[PBEsol] Hf₃S₃Te₂Se, two-dimensional (2D) nanosheet: ionisation energy = 5.0 eV
[PBE] rhombohedral AlBAs₂(112̄0) slab (R3m), slab thickness = 16.4 Å: ionisation energy = 4.6 eV
[PW91] rhombohedral GaInAsSb(112̄0) slab (R3m), slab thickness = 6.6 Å: ionisation energy = 4.8 eV
[r²SCAN+D3(BJ)] Cd₂PCl, (112̄0)-cut slab, ~9 Å thick, indexed on the ordered crystal's axes, outermost P replaced by Sb: ionisation energy = 5.2 eV
[PBE] orthorhombic CaZrO3 (Pnma), (100) surface, 11.6 Å film: ionisation energy = 6.1 eV
[PBEsol] SnGe₂Si₃P₆, two-dimensional (2D) nanosheet: ionisation energy = 5.6 eV
[PBE] trigonal Sr₂H₃I(112̄0) slab (P3̄m1), slab thickness = 6.4 Å: ionisation energy = 3.9 eV
[PBE] hexagonal Ca₄Sb₂Se(112̄0) slab (P6̄m2), slab thickness = 7.4 Å: ionisation energy = 3.3 eV
[PBE] monoclinic Al₄GaAs₅(010) slab (Cm), slab thickness = 4.0 Å: ionisation energy = 5.6 eV
[HSEsol] Mg2CdO3 (P-3m1), (10-10) surface, 10.6 Å film: ionisation energy = 4.2 eV
[r2SCAN] tetragonal MoIn₂O₆(001) slab (P4₂/mnm), slab thickness = 19.3 Å: ionisation energy = 4.9 eV
[PBEsol] rhombohedral ZnCdLi₂P₂(112̄0) slab (R3m), slab thickness = 8.4 Å: ionisation energy = 4.2 eV
[r2SCAN] 2H β-GaSe, two-dimensional (2D) nanosheet, layer count 3: ionisation energy = 5.6 eV; vs experiment: GaSe (phase not stated): ionisation energy 5.4 eV
[HSE06@PBE] rhombohedral HgMgSeTe(112̄0) slab (R3m), slab thickness = 8.9 Å: ionisation energy = 5.9 eV
[PW91] zinc-blende SiGe(110) slab (F4̄3m), hydrogen-terminated film, 7.9 Å thick: ionisation energy = 4.6 eV
[PBE] Al2NP (R3m), (11-20) surface, 10.3 Å film: ionisation energy = 4.9 eV
[HSE06@PBE] orthorhombic AlGa₂As₃(010) slab (Imm2), slab thickness = 18.1 Å: ionisation energy = 5.4 eV
[PBEsol] trigonal ZnMgO₂(112̄0) slab (P3m1), slab thickness = 9.8 Å: ionisation energy = 5.8 eV
[PBEsol+D3(BJ)] rhombohedral Sb₂Te₃ (R3̄m), two-dimensional (2D) nanosheet, layer count 2: ionisation energy = 4.5 eV
[PBE+D3(BJ)] rhombohedral CdCl₂ (R3̄m), two-dimensional (2D) nanosheet, layer count 3: ionisation energy = 8.0 eV
[PBEsol] rhombohedral InBP₂(112̄0) slab (R3m), slab thickness = 7.3 Å: ionisation energy = 5.0 eV
[HSE06@PBE] tetragonal LaOCl (P4/nmm), (100) surface, 4.1 Å film: ionisation energy = 8.0 eV
[PBEsol] orthorhombic ZrCaS₃(010) slab (Pnma), slab thickness = 5.5 Å: ionisation energy = 6.1 eV
[HSE06@PBE] orthorhombic Ga₂InAs₃(010) slab (Cmc2₁), slab thickness = 3.5 Å: ionisation energy = 5.6 eV
[PBEsol] rhombohedral Al₂CS(112̄0) slab (R3m), slab thickness = 3.4 Å: ionisation energy = 4.9 eV
[revPBE] Pt₃SeS₅, two-dimensional (2D) nanosheet (remark: doubtful): ionisation energy = 6.1 eV
[r²SCAN+D3(BJ)] In2O3 (C2/m), (100) surface, 6.4 Å film: ionisation energy = 6.8 eV; vs experiment: In2O3 (Ia-3): ionisation energy 8.15 eV
[PBEsol] rhombohedral In₂NP(112̄0) slab (R3m), slab thickness = 3.8 Å: ionisation energy = 5.4 eV
[HSE06@PBE] rhombohedral Li₂HCl(101̄0) slab (R3̄m), slab thickness = 5.8 Å: ionisation energy = 6.3 eV
[rev-vdW-DF2] hexagonal BN (P6̄m2), two-dimensional (2D) nanosheet, layer count 3: ionisation energy = 6.0 eV
[r²SCAN+rVV10] 3R-MoSSe (R3m), sheet, 1 layer (remark: doubtful): ionisation energy = 6.2 eV
[LDA] beta-NaFeO2-type ZnGeN₂(100) slab, slab thickness = 8.2 Å: ionisation energy = 5.7 eV